Computed values

Within PET-OMAD-S (machine-learned potential), Ga4NPAs2 in I-4 (+2% biaxial strain in the (001) plane) is found to have an energy relative to the unstrained structure of 5.782 meV per atom and a ⟨σ_∥⟩ (tension positive) of 2.413 GPa. Within SevenNet-l3i5 (machine-learned potential), Pt3Cs2S2Se2 in Fmm2, #42 (-1.5% uniaxial strain along [100]) is found to have an energy relative to the unstrained structure of 0.553 meV per atom and a uniaxial normal stress (compression negative) of -0.379 GPa. Within PBEsol, ZrO2 in P42/nmc (-1.5% uniaxial strain along [110]) is found to have an energy relative to the unstrained structure of 3.519 meV per atom and a uniaxial normal stress (compression negative) of -6.468 GPa. Within SevenNet-0 (machine-learned potential), TaHfC2 in P2/m, #10 (+3.6% uniaxial strain along [100]) is found to have an energy relative to the unstrained structure of 14.48 meV per atom and a uniaxial normal stress (compression negative) of 11.09 GPa.